Simulation summary

the product complex of the gas-phase protolysis Zr(N(CH3)2)4 + HCOOH → Zr(N(CH3)2)3(HCOO) + HN(CH3)2, singlet / ωB97X-D3(BJ) / H-N bond distance (bond that forms during the reaction): 1.02 Å / Mayer bond order for the hydrogen–nitrogen bond established in the course of the reaction: 0.94